Calculated properties

reaction Ir(Me-amd)(CO)* → Ir(Me-amd)* + CO* on Si-terminated IrSi(011) (axes b < a < c) precovered with 15.3 Si per nm², 1.57 nm² cell, Me-amd: N,N'-dimethylacetamidinate | rev-vdW-DF2 (remark: the surface itself rearranges; the layer is metastable) | Ir-C distance in the transition state (breaking bond) 2.80 Å | magnitude of the transition state's imaginary frequency (rigid slab) 93 cm-1 | net Bader charge on the adsorbate in the transition state -2.08 e | zero-point correction to the forward barrier -0.06 eV
elementary step Ir(acac)(CO)₂(ads) → Ir(acac)(CO)(ads) + CO(ads) on NH-precovered Ir(111) (5.6 NH/nm²), 1.61 nm² cell, acac: acetylacetonate | rev-vdW-DF2 (remark: the layer has a lower arrangement that the search missed; the search may have missed a lower arrangement of the layer) | Ir-C distance in the transition state (breaking bond) 2.86 Å | magnitude of the transition state's imaginary frequency (rigid slab) 59 cm-1 | net Bader charge on the adsorbate in the transition state -0.47 e | zero-point correction to the forward barrier -0.02 eV